First-principles data

RPBE predicts that the (210) surface of Pd7PtIn2Al2 [Pm] (remark: on the Pd3PtAl2 side of (210), C next to Pt, O to Al and In) has a final-state energy EFS for CO₂ dissociation (adjacent fragments, RPBE) of -0.08 eV.
RPBE gives the monoclinic Ni₁₅Fe₄Ge(001) surface [Cm] (remark: on the second side of (001), C next to Ni, O to Fe and Ni) a final-state energy EFS for CO₂ dissociation (adjacent fragments, RPBE) of 0.09 eV.